Computed values

With HSE06 band edges on the r2SCAN+rVV10 line-up, we obtain for a shorted capacitor of polar (Pca21) Hf0.5Zr0.5O2 (001) between Ti-ended TiN(111) electrodes (8 cation planes thick, ordered alloy, rock-salt TiN strained to fit the film, abrupt single-domain model, polarization counted from cubic fluorite, with La in place of all the outermost cations and 1/2 O removed for each outermost cation at its top interface, polarized away from the top interface) (remark: this method missed its lab check; the film became distorted at an interface) an electron barrier Φe at the interface with negative bound polarization charge of 2.21 eV, a Schottky barrier for electrons ΦBn (P toward the contact) of 0.77 eV, a hole barrier height for polarization directed away from the interface of 3.54 eV and a p-type SBH (polarization into the interface) of 4.98 eV. Calculations on the Ru-decorated bcc Mo Σ11(332)[1-10] symmetric tilt GB (substitutional solute on the Mo site, 1.07 atoms nm⁻²) with r2SCAN + Landauer transport (remark: this method missed its lab check on pure metals' clean boundaries; may not be converged) yield an impurity-induced excess boundary resistance (resistance × area) of -0.039 fΩ m², an AR of 0.876 fΩ m², an average reflection probability R of 51.3 % and a Landauer–Büttiker conductance per unit area of 0.5859 ×10¹⁵ S/m². Calculations on substitutional Ni on the W site next to Se vacancy in freestanding 2H-WSe2 monolayer with HSE06 yield a favoured charge state q for EF in the middle of the gap of 0.00 e, a most positive thermodynamically stable charge of 1 e and a q_min (stable charge states) of -1 e. Calculations on the first activated complex formed when an aqueous HF2⁻ ion breaks the silicon–oxygen bond of the SiO2 model compound Si(OSiH3)F2-OSiH3 (2 further explicit waters, etchant at 1 mol/L, associative path; at this point: Si-F forms) with B3LYP-D4/C-PCM yield a Si–O_LG distance (LG: leaving group) of 1.613 Å, a magnitude of the unstable-mode frequency of 150 cm^-1, a bond-forming Si–F distance of 2.239 Å and a bond angle between the attacking and departing groups of 82 °. Calculations on the reaction Sc(acac)3* → Sc(CH3C(O)CHC(CH2)O)(acac)2* + H* on Al/Sc-terminated Al3Sc(111) precovered with 3.4 C2H5 per nm² (2.03 nm² cell, acac: acetylacetonate) with RPBE//rev-vdW-DF2 (remark: the layer rearranges into a higher form than its reference, and a lower one may exist; the reactant is unbound in this method, so this means little) yield an intrinsic activation energy of the surface step, from the adsorbed reactant of 0.69 eV. With r2SCAN+rVV10, we obtain for Cd-doped wurtzite ZnO with Cd on 25% of cation sites ((0001) film, εxx = εyy = -3%, single SQS cell (Zn36Cd12O48)) an ECN of Zn of 4.0, an average bond distance of Zn to its bonded neighbors of 1.956 Å, an ECN of Cd of 4.0, an average bond distance of Cd to its bonded neighbors of 2.160 Å, an ECN of O of 3.8 and an average bond distance of O to its bonded neighbors of 1.987 Å. Calculations on Cl on Sb's site in zinc-blende GaSb (F-43m) (charge +2, no free-carrier scattering, 1e20 defects/cm³) with r2SCAN + T-matrix and Boltzmann transport (remark: this method missed its lab check on dopants that give free carriers; the defect's scattering is probably a little low; rough, as an atom is too loosely held to be harmonic) yield a lattice thermal conductivity (T = 300 K, boundary mean free path Λb = 20 nm) of 3.05 W/(m K), a lattice thermal conductivity (T = 300 K, boundary mean free path Λb = 100 nm) of 4.86 W/(m K) and a lattice thermal conductivity (T = 300 K, boundary mean free path Λb = 1000 nm) of 6.51 W/(m K). With DD-PBE0 on r2SCAN+rVV10 geometries, we obtain for anatase TiO2 with 1 Nd for Ti and 1 Ta for Ti in 16 formula units (lowest arrangement found, stress-free, space group P1) (remark: not checked against measurements; 4f levels left out) a computed band gap of 3.58 eV. Calculations on a C atom (in C2H3O2; bonded to 3 H and C) of the adsorbed product of the step OH* + AcOH → OAc* + H2O on hydroxylated rutile SnO2(110), 4.7 OH_t and 4.7 OH_b per nm² (θ = 0.78 nm⁻²) with r2SCAN ΔSCF on r2SCAN+rVV10 geometries (remark: not checked against measurements; the product may have lower forms) yield a C 1s binding energy minus that of C bonded to 3 H and C in gaseous AcOH of -1.32 eV, an initial-state C 1s CLS vs. C with 3 H and one C as nearest neighbors in AcOH vapor of -0.15 eV and a core-hole screening contribution to the C 1s binding energy shift with respect to C bound to 3 H and another C in gaseous AcOH of -1.17 eV. With ωB97M-V/C-PCM//B3LYP-D4, we obtain for the oxidation of the Ge–Si bond in the SiGe cluster model Ge(OH)F2-SiH3 by HO2⁻ in water (3 further explicit waters, etchant at 1 mol/L, a second alternative to the lowest path found, multistep oxidation) (remark: this method missed its lab check; ωB97M-V's barriers for Ge and SiGe are far above those from measured etch rates) a maximum Gibbs energy rise from the reactants or any minimum to a later transition state at 25 °C of 136.6 kJ mol⁻¹. With HSE06-D3(BJ)//r2SCAN+rVV10, we obtain for the reaction N-H* + Cu(hfac)2 → N-Cu(hfac)* + Hhfac (first ligand exchange) on β-Si3N4(0001) surface with 6.0 NH2/nm² and 6.0 NH/nm² (surface supercell of 1.50 nm²) (remark: r2SCAN+rVV10 missed its lab check on barriers) an energy barrier measured from the adsorbed state of 1.63 eV, an apparent activation energy (TS relative to the separated reactants) of 0.19 eV and a reverse barrier from the adsorbed products of 0.12 eV. Calculations on the etch step (*O)3SiF + HF(g) + NH3(g) → (*O)2SiF2 + *OH + NH3(g) (HF breaking the Si-O back bond, with NH3 as the proton's relay) on α-quartz SiO2(10-10) with 7.6 vicinal silanols per nm² (1.31 nm² cell) with HSE06-D3(BJ)//r2SCAN+rVV10 (remark: not checked against measurements; a better way to the gas may need less; the reference surface relaxed to a lower form) yield an E_des of the gaseous product of 0.36 eV. Calculations on the gas-phase protolysis MoO2(acac)2 + N2H4 → MoO2(NH2NH)(acac) + Hacac (Hacac: acetylacetone (enol), acac: acetylacetonate) with transition-state theory with Eckart tunneling on ωB97M-V//ωB97X-D3(BJ) (remark: this method missed its lab check on rates) yield a log10 of the per-collision reaction probability at 100 °C in the high-pressure limit of -7.6, a log10 of the per-collision reaction probability at 200 °C in the high-pressure limit of -7.2, a log10 of the per-collision reaction probability at 300 °C in the high-pressure limit of -6.9 and a log10 of the per-collision reaction probability at 400 °C in the high-pressure limit of -6.7. With PBEsol, we obtain for wurtzite-structure GaN containing 25 at.% magnesium and 8.33 at.% molybdenum relative to total cations (0 GPa, one Ga32Mg12Mo4N48 quasirandom supercell, spatially uniform +P to −P switching through P6_3/mmc) (remark: not checked against measurements; an electronic state is unsure; a structure has almost no gap, so the k-mesh may be too coarse) a polarization reversal barrier of 236.2 meV per formula unit and a reaction energy of polarization switching, E_final − E_initial, without dopant rearrangement of 17.8 meV per formula unit. With r2SCAN on HSE06 geometries, we obtain for a Ba-on-Hf substitution next to the O vacancy (Ba_{Hf}–V_{O}) in monoclinic HfO2 (P2_1/c) (charge -1, spin 1/2, on the O site with 3 Hf at a mean 2.08 Å, about C1 symmetry, nucleus: Hf with 6 O at 2.07 to 2.19 Å, with the most spin) (remark: hardly checked against measurements for such a metal; the orbital term is left out, and may be large; the isotropic part lacks core polarization) a ¹⁷⁷Hf isotropic hyperfine parameter a_iso of 239 MHz and a ¹⁷⁷Hf anisotropic hyperfine parameter b (A∥ = a + 2b) of 14.5 MHz. With r2SCAN, we obtain for Ti substituting for Al at the coincidence interface of Al-terminated θ-CuAl2(001) with TiN(001) (Γ = 1/0.72 atoms/nm², 1:4 interface supercell, twisted by 0°, TiN lattice strained 0.3% and 0.3%) (remark: not checked against measurements; an idealized interface, with no sites tried inside the TiN) an E_seg^FS, substitutional solute from bulk CuAl2 to the CuAl2 fracture surface (negative = bound) of 0.15 eV. Calculations on the reaction Mo(N(CH3)2)2N* → Mo(N(CH3)2)2* + N* on Mo/N-terminated β-Mo2N(001) with rev-vdW-DF2 (remark: this method missed its lab check) yield an intrinsic activation energy of the surface step, from the adsorbed reactant of 1.53 eV. Calculations on an ordered monolayer of the alkyne C6H10 (R-C≡CH → RCC* + ½ H2, R = butyl) on unmodified iridium (111) (3.93 molecules per square nanometre, with 1 in the computational cell) with optB88-vdW on rev-vdW-DF2 geometries (remark: this kind of calculation missed its lab check; such changes were mostly too negative; noisy by about 0.05 eV) yield a work function shift ΔΦ on coating of -1.85 eV. Calculations on a shorted capacitor of wurtzite AlN (0001) between Ru(0001) electrodes (8 cation planes thick, hcp Ru strained to fit the film, abrupt single-domain model, with 1/3 N removed for each outermost cation at its top interface, at the bottom electrode) with RPBE on r2SCAN+rVV10 geometries (remark: the same calculation in r2SCAN+rVV10 missed its lab check; a band edge may be pinned at the Fermi level; includes any change in the interface's bonding) yield a ferroelectric modulation of the electron barrier height (polarisation away from minus towards the electrode) of -0.26 eV. With r2SCAN+rVV10, we obtain for an unsupported 2-cation-layer Hf0.5Zr0.5O2 (001) slab cleaved from the antipolar Pbca phase (pristine surface, alternating planes of hafnium and zirconium, indexed using lattice parameters 10.0, 5.2 and 5.1 Å) (remark: not checked against measurements; the film left that phase as it relaxed, and what it became depends on the search; the k-mesh can miss a band edge) an E_vac − E_VBM averaged over both surfaces of 8.13 eV, a χ (mean of both faces) of 3.00 eV and a computed band gap (counting any surface states) of 5.13 eV. With rev-vdW-DF2//r2SCAN+rVV10, we obtain for the reaction NH3(g) + CH3* → NH2* + CH4(g) (exchange with a surface group; the molecule's H atom bonds to the surface group's C atom, and the rest of the molecule stays on the surface) at a surface Ga atom on otherwise clean GaN(10-10) at ε∥ = −1.5% (with an H-terminated N neighbour, 1.28 nm² supercell) (remark: not checked against measurements; a higher saddle may lie on the way; the barrier may be largely the molecule's release from another site; the saddle covers only a later part of the step; the saddle covers only part of the step) a reverse barrier from the adsorbed products of 0.54 eV. With B3LYP-D4/C-PCM with no outer waters, we obtain for aqueous [Y(C2O4)2(H2O)4]⁻ (dodecahedral, singlet, ligand bound by 4 carboxyl O; ligand, in any protonation state: oxalate) a bond length r(O-H) at the H bearing the most positive charge of 0.970 Å, a ZPVE of 386.5 kJ mol⁻¹ and a coordination number of Y of 8. With ωB97M-V//r2SCAN+rVV10, we obtain for the ligand transfer F* + BCl3 → Cl* + BFCl2, which hands Cl to a top Zr atom (originally bonded to 5 F and 3 O; already with 1 Cl in place of as many F) on fluorinated m-ZrO2(-111) with 18.0 F/nm² (cell area 1.33 nm²) (remark: not checked against measurements; the starting surface has a lower form; the surface is metastable, as it has a lower form) a ΔE_ads before reaction (negative if bound) of -0.47 eV and an overall reaction energy for the lowest-energy surface structure found, separated reactants to separated products of -0.07 eV. Calculations on a Ga-on-Al substitution next to a Zr-on-Al substitution (Ga_{Al}–Zr_{Al}) in α-Al2O3 (charge 0, spin 1/2, about C1 symmetry, nucleus: Al with 6 O at 1.82 to 1.98 Å, 3.64 Å from the atom with the most spin) with DD-PBE0 on HSE06 geometries (remark: this charge is never the stable one; the isotropic part lacks core polarization) yield an a_iso(²⁷Al) of 14.7 MHz and a ²⁷Al anisotropic hyperfine constant b (A∥ = a + 2b) of 0.89 MHz.